Computed values

dimerized (100) face of Si0.5Ge0.5 (2×1 reconstruction, every dimer atom singly H-terminated), reaction Ge-H* + SiH3Cl → Ge-SiH3* + HCl, in-plane cell area 1.22 nm² by r2SCAN+rVV10 (remark: one random arrangement of the alloy) -> H–Cl separation at the saddle point for the bond that forms 2.02 Å, Si–Ge separation at the saddle point for the bond that forms 2.73 Å, Ge–H separation at the saddle point for the bond that breaks 1.80 Å, Si–Cl separation at the saddle point for the bond that breaks 3.11 Å, lower limit of the transition-state imaginary frequency 306 cm⁻¹